First-principles data

With HSE06, we obtain for LaHgSbS in R-3m (-3.6% biaxial strain in the (0001) plane) a computed smallest valence-to-conduction band gap at the same k-point of 0.426 eV.

With r2SCAN+rVV10, we obtain for stannic selenide (SnSe2) in R-3m an E_form of -0.45 eV atom⁻¹. Experiment gives SnSe2 (P-3m1) a formation enthalpy of -124.7 kJ/mol (298 K).

Calculations on MgLa2NiIn in P4/mmm with PBEsol+SOC yield an electronic DOS in a window of about ±0.2 eV centered on the Fermi energy of 0.838 states/eV per atom.

Calculations on Lu4AsTe3 in Cmmm (at 1.5 GPa) with MS-B86bl yield an electronic DOS in a window of about ±0.2 eV centered on the Fermi energy of 0.377 states/eV per atom.